Calculated properties

PdC in P3 by r2SCAN+rVV10 (remark: the magnetic order is undecided) => net moment 0.21 μB/atom
YInHfTe5 in P21/m by r2SCAN+rVV10 => net moment 0.00 μB/atom
Mn5Ir3 in Cmmm by r2SCAN (remark: the magnetic order is undecided) => net moment 0.44 μB/atom
AuPd₂Fe in #123 by r2SCAN => net moment 0.97 μB/atom